## InSbSeTe₂, nanosheet, constrained to the BiSbSeTe₂ lattice
rSCAN results
remark: doubtful
ionization energy: 5.07 eV

## SbI3, sheet, +0.8% biaxial strain in its plane
LDA results
remark: without LO-TO splitting
highest zone-center phonon frequency: 189 cm-1

## Li₂NbSe₂ [P-4m2]
SevenNet-0 (machine-learned potential) results
formation energy: -0.61 eV/atom

## La2AlTaO7 [Cmmm]
SCAN results
calculated band gap: 1.14 eV

## LiAlCr4S8 [F-43m]
MACE-MPA-0 (machine-learned potential) results
remark: without LO-TO splitting
highest zone-center phonon frequency: 397 cm-1

## SnCdO2 [P4mm]
PBE+D3 results
calculated smallest direct gap: 1.353 eV

## layered lithium titanium disulfide [P-3m1]
vdW-DF-cx results
density of states within about 0.2 eV of the Fermi level: 0.513 states/eV per atom
mean Fermi velocity: 3.701 10⁵ m/s

## BaTiO₂S [Pmm2]
MACE-MPA-0+D3(BJ) (machine-learned potential) results
volume: 17.5 Å³/atom